Calculated properties

3C-CSi, C-on-Si antisite defect complexed with a C-on-Si antisite defect, 3C polytype, charge +1, spin 1/2, about Cs symmetry, nucleus: C with 1 C at 1.57 Å and 2 Si at 1.90 Å, with the most spin by PBEsol on HSE06 geometries => isotropic HFCC for ¹³C 71.3 MHz, dipolar part of the ¹³C hyperfine interaction, (A∥ − A_iso)/2 52.9 MHz, site spin magnetisation (Voronoi-cell integration) 0.575 electrons
ferroelectric orthorhombic HfO2, La substitutional on Hf complexed with a Mg substitutional on Hf, charge 0, spin 1/2, about C1 symmetry, nucleus: La with 8 O at 2.19 to 2.99 Å, part of the defect, 4.04 Å from the atom with the most spin by r²SCAN on HSE06 geometries (remark: the electron may be partly the host's own) => site spin magnetisation (Voronoi-cell integration) 0.001 electrons
amorphous InGaZnO_x (In/Ga/Zn molar ratio 3/2/1), In atom (bonded to 6 O; 2.74 Å from the defect) at an O vacancy holding two H (charge +2; as one H on metal and a hydroxyl; the missing O was bonded to 3 In and 1 Ga; nearest metals In at 2.1 Å, In at 2.2 Å, Ga at 2.4 Å, In at 2.4 Å and Ga at 3.7 Å) by r2SCAN (remark: not checked against measurements; a learned potential made the glass; without the cell's charged background, about 0.2 eV higher per unit of positive charge; with the core hole its sign may differ) => In 1s XPS binding energy shift (initial-state approximation) referenced to the mean of all In sites in the defect-free film 0.01 eV, initial-state In 1s core-level shift (CLS) from the same atom's binding energy in the pristine structure 0.21 eV
cubic ordered Ga0.25Al0.75P in P-43m, Sc substitutional on Ga, an ordered alloy, with the pure elements as reservoirs by rev-vdW-DF2 with HSE06 band edges (remark: not checked against measurements) => midgap formation energy -0.55 eV, equilibrium charge state for a mid-gap Fermi level 0.00 e
β-ZrF4(100) with one extra ZrF4 unit, ligand transfer F* + AlCl(CH3)2 → Cl* + AlF(CH3)2, which hands Cl to the added Zr atom (originally bonded to 6 F; already with 2 Cl in place of as many F), 1.54 nm² cell by r²SCAN+rVV10 => chlorine-zirconium distance in the transition-state geometry, for the bond that forms 2.40 Å, aluminum-fluorine distance in the transition-state geometry, for the bond that forms 2.74 Å, Al-Cl separation at the saddle point (bond broken in the reaction) 3.13 Å, F-Zr separation at the saddle point (bond broken in the reaction) 2.32 Å, lower bound for the TS imaginary mode (magnitude) 67 cm^-1
gaseous GaMe2, name: dimethylgallium by G0W0@ωB97X-D3(BJ)//ωB97X-D3(BJ) (remark: not checked against measurements) => binding energy of occupied level 7 counted down from the HOMO, degenerate levels counted once 21.8 eV, binding energy of occupied level 8 counted down from the HOMO, degenerate levels counted once 22.2 eV, binding energy of occupied level 9 counted down from the HOMO, degenerate levels counted once 25.7 eV
non-crystalline In-Zn oxide of metal composition In:Zn = 2:1, In atom (bonded to 5 O and 1 H; to 6 O without the defect; 1.96 Å from the defect) at interstitial H (charge -1; as H on metal; nearest metals In at 1.8 Å, In at 2.0 Å, Zn at 2.9 Å, Zn at 3.1 Å and In at 3.4 Å) by r2SCAN (remark: such values missed their lab check, which had only other elements; a learned potential made the glass; usually not the lowest form at this charge) => nuclear quadrupole interaction constant C_Q(¹¹⁵In) -118 MHz, EFG asymmetry parameter η 0.82
hydroxylated α-cristobalite SiO2(101) (single silanols, 4.9 OH/nm²), band of the Si-O stretch of OH bonded to Si (mixed with the bend of OH bonded to Si; motion of the slab's own bonds; the higher in wavenumber of 2 such; one mode per cell) at the reacting site after the step O-Hf(C5H5)(NMe2)2* → O-HfH(C5H5)(NMe2)* + MeN=CH2 (earlier: HfCp(NMe2)3 binds at O-H and loses NMe2 as HNMe2), 1.6 nm² cell by rev-vdW-DF2 (remark: the product may have lower forms) => mean internuclear distance r of the bonds taking part in the stretch 1.626 Å
bilayer of GaSe-type GaInS2 (S-Ga-In-S from the bottom) on PtSe2 midway between AbC AbbA and AbC BccB stacking, sites lettered from the bottom, anions in capitals, strained to a common lattice by optB86b-vdW (remark: not checked against measurements) => electrostatic potential of the top vacuum region relative to the bottom one -280.7 mV
RhSi in Pnma, free-standing 1.91 nm thick (001) film, 24 atomic layers, both faces Si-terminated and cut 0.93 Å above the next Rh layer by PBEsol on rescaled r²SCAN geometries => density of states at the Fermi level 0.289 states/(eV atom)
the reaction (CH3)2NNH2* → CH3N(CH2)NH2* + H* on Ru(0001) precovered with 9.8 CO per nm², 1.02 nm² cell by optB88-vdW//rev-vdW-DF2 (remark: the same calculation in rev-vdW-DF2 missed its lab check on clean surfaces' barriers; the layer rearranges into a higher form than its reference, and a lower one may exist) => activation barrier relative to the adsorbed reactant 0.79 eV, ΔΔE_TS (covered − clean, each vs. gas phase) 0.50 eV
rutile TiO2–SnO2 with (101) superlattice ordering, 3 and 1 cation planes in turn, stress-free, space group Pc by DD-PBE0 on r²SCAN+rVV10 geometries (remark: not checked against measurements; the rutile cell can't hold a distortion that may lower it) => computed band gap Eg 3.41 eV
aqueous cleavage of the Si-O bond of Si(OH)2-O in the ring Si(OH)2O(SiH2O)2 (a cluster model of strained SiO2) by F⁻ with NH4⁺, 3 further explicit waters, etchant at 1 mol/L, its parts already together, associative path by ωB97M-V/SMD//B3LYP-D4 (remark: this method missed its lab check) => ΔG‡(25 °C, largest rise from reactants or any earlier minimum) 46.6 kJ/mol, log10 of the pseudo-first-order Eyring rate constant per bond in s⁻¹ at 25 °C and 1 mol/L preassociated etchant 4.6
Br-covered W(110) at a coverage of 14.2 Br atoms/nm², starting from the clean surface, reaction Br(g) → Br(surface), 0.85 nm² cell by r²SCAN+rVV10 (remark: this method missed its lab check; a rebuilt layer, which a real surface needn't reach) => average ΔE of reaction over the coverage range from zero to the present coverage -2.83 eV
the reaction Si3H8* → SiH3SiH2* + SiH3* on Co/Si-terminated CoSi(100) precovered with 13.7 Si per nm², 1.17 nm² cell by RPBE//rev-vdW-DF2 => Ea,rev (from separately adsorbed products) 2.82 eV, energy of the activated complex relative to the reactant in the gas phase 1.56 eV
adsorbate-free Ta(110) surface, ordered monolayer of the sulfonic acid C18H38O3S (R-SO3H → RSO3* + ½ H2, R = octadecyl), 4.35 molecules per nm², 1 per cell by BEEF-vdW on rev-vdW-DF2 geometries (remark: not checked against measurements) => energy change per molecule on reaction of the gas with the uncoated surface (negative if energy is released) -3.45 eV, bare-surface work function Φ0 5.01 eV